[r2SCAN meta-GGA] CePdGa₅ (space group P4/mmm): plasma frequency = 3.90 eV, rms Fermi velocity = 4.81 ×10⁵ m/s, resistivity times mean free path = 17.2 ×10⁻¹⁶ Ω m², lowest plasma frequency = 2.28 eV, highest plasma frequency = 4.50 eV, resistivity times mean free path along best axis = 13.4 ×10⁻¹⁶ Ω m²
[r2SCAN+rVV10] RbMg₄Sb₃ (space group P4/mmm): nearest neighbours (Mg–Sb) = 2.81 Å, nearest neighbours (Rb–Sb) = 3.99 Å
[r2SCAN meta-GGA] La2Rh3Sb2 (space group I213): states at Fermi level with spin-orbit coupling = 0.43 per eV per atom
[r2SCAN meta-GGA] MnAu₂ (space group Cmcm): volume = 16.8 Å³ per atom